Simulation summary

crystal  functional  remark  result
monoclinic Pd5B2(100)/fluorite-type NiSi2(110)  r2SCAN+rVV10  -  interfacial work of separation 3.09 J m-2; shortest interfacial contact distance 2.36 Å; contact potential -0.236 eV
P63/mmc WS2(0001) on R-3 Ba2BiSbO6(0001)  r2SCAN+rVV10  -  interfacial work of separation 0.276 J m-2; shortest interfacial contact distance 3.19 Å; interface dipole 0.586 eV
I4mm BaSrTi2O6(100) [perovskite (110)] on Fd-3m Ge(110), fit 2  r2SCAN+rVV10 with HSE06 band edges  -  VBO (film − the substrate) -3.44 eV; CBO (film − the substrate) -0.807 eV
hexagonal PdTe(0001)/hexagonal CaAgAs(10-10)  r2SCAN+rVV10  -  shortest interfacial contact distance 2.54 Å; interface dipole 1.03 eV
trigonal SnS2(0001) grown on tetragonal SnO2(100)  r2SCAN+rVV10 with HSE06 band edges  -  VBO (film − the substrate) 1.53 eV; CBO (film − the substrate) 0.960 eV
junction between β-(Al0.125Ga0.875)2O3 and β-(In0.125Ga0.875)2O3, pseudomorphic on β-(In0.125Ga0.875)2O3(010)  a dielectric-dependent hybrid + SOC  this method failed a lab check: barrier for holes  VBO (first layer − the second layer) 0.104 eV
W(110)/1L-PbI2  r2SCAN+rVV10 with HSE06 band edges  the sheet didn't stay whole; this method failed a lab check: a barrier's change between two contacts, against spectra  hole Schottky barrier 1.23 eV
tetragonal WSi2(001)/orthorhombic BaSiO3(001)  r2SCAN+rVV10  this method failed a lab check: work of separation  interfacial work of separation 0.863 J m-2
junction between AlGaSb (Al fraction 0.125) and In0.75Al0.25As0.9375Sb0.0625, pseudomorphic on GaSb(110)  HSE06 + SOC  -  CBO (second layer − the first layer) -0.782 eV; VBO (first layer − the second layer) 0.574 eV; calculated band gap Eg of the first layer 0.714 eV; calculated band gap Eg of the second layer 0.506 eV
Fm-3m GeTe(100) on P63/mmc WSe2(0001), fit 2  r2SCAN+rVV10  -  interfacial work of separation 0.375 J m-2; shortest interfacial contact distance 3.68 Å; interface dipole -0.0287 eV
2D heterostructure PdS2/WSSe  r2SCAN+rVV10  -  interface binding energy 16.7 meV Å⁻²; van der Waals gap 3.33 Å; interface dipole 0.0253 eV
P21/c XeF4(10-2) on I-42d CuInS2(110)  r2SCAN+rVV10 with HSE06 band edges  -  VBO (film − the substrate) -2.15 eV; CBO (film − the substrate) 1.31 eV